Simulation summary

- MnBaGe (No. 129): DFT (r2SCAN) formation energy -0.54 eV/atom